First-principles data

- CoAl3O6 [No. 206]: DFT-r2SCAN ΔE vs. competing phases 51 meV atom⁻¹